When MgCd2S3 (space group Cmc21) (temperature: 300, mass of: Cd, mass: 65.4) is calculated with Boltzmann equation in r2SCAN, with Cd's mass set to 65.4, the wave-like tunneling fraction of the lattice thermal conductivity at 300 K from the Boltzmann transport equation in r2SCAN with the mass of one element altered is 1.44 %, the Γ_4ph/Γ_total of heat-carrying phonons at 300 K (r2SCAN, BTE, mass of one element changed) is 15.1 %, the mean free path Λ_50 at which the normalized cumulative κ_lat reaches 0.5 (r²SCAN BTE, one element's mass modified, T = 300 K) is 190.9 nm, the lattice thermal conductivity along the a axis at 300 K from the Boltzmann transport equation in r2SCAN with the atomic mass of one element changed is 7.67 W/(m·K), the phonon thermal conductivity along the b axis at T = 300 K from r²SCAN Boltzmann transport calculations with the mass of one atomic species modified is 8.30 W/(m·K) and the c-axis lattice thermal conductivity at 300 K from the Boltzmann transport equation in r2SCAN with the atomic mass of one element altered is 8.99 W/(m·K).
We ran Boltzmann equation in r2SCAN, with C's mass set to 3 on Y2CTe (space group R-3m, No. 166) (temperature: 300, mass of: C, mass: 3.0) (remark: without scattering by electrons; metallic, and in good metals electrons carry most of the heat; the lattice part leaves out scattering by electrons, so may be too high) and found that its phonon thermal conductivity along the b axis at T = 300 K from r²SCAN Boltzmann transport calculations with the mass of one atomic species modified is 7.40 W/(m·K) and its c-axis lattice thermal conductivity at 300 K from the Boltzmann transport equation in r2SCAN with the atomic mass of one element altered is 9.35 W/(m·K).